Computed values

When the RuNbO4 (001) surface (space group #113) (11.5 Å film) is calculated with SCAN+rVV10 (remark: doubtful: it includes the strain energy of another functional's geometry), the surface energy γ is 2.19 J/m2. When Ti3Pd3GeSi2 (space group #44) is calculated with optPBE-vdW, the photon energy at which the absorption coefficient reaches 10 μm⁻¹ is 1.475 eV, the reflectivity at 589 nm is 63.59 %, the real part of the complex refractive index at 589 nm is 4.200, the extinction coefficient κ (λ = 589 nm) is 4.370, the real part of the complex refractive index at 193 nm is 1.001 and the extinction coefficient κ (λ = 193 nm) is 2.484. We ran SG4 on a (010) film of IrRh2In3 (about 13 Å thick ({110} on the underlying cubic axes), with Tl for the outermost In) and found that its electron work function is 4.45 eV. When a neutral niobium-on-vanadium antisite (site 2 of 2) in V2TaNbO8 (space group #35) (24-atom cell) is calculated with PBEsol, the near-Fermi-level density of states (DOS, window half-width ≈ 0.4 eV) is 0.412 states/eV per atom, the spin polarization P close to the Fermi level is 43.70 %, the M_tot per cell is 7.66 μB and the largest local magnetic moment (spin contribution) is 1.847 μB.